Computed values

Pb2ZrTiO6 (P4mm), -3% biaxial strain in the (001) plane / SevenNet-l3i5+D3(BJ) (machine-learned potential) / mean atomic volume 13.9 Å³ per atom
MgZnIn<sub>4</sub>O<sub>8</sub> (F-43m, #216) / SevenNet-l3i5 (machine-learned potential) / mean atomic volume 13.3 Å³ per atom
Ta<sub>3</sub>SbO<sub>10</sub> (P4mm, #99) / GGA-PBE / mean atomic volume 19.1 Å³ per atom
Ge3Si7 (R3m), -1.5% biaxial strain in the (0001) plane / GGA-PBE / mean atomic volume 20.8 Å³ per atom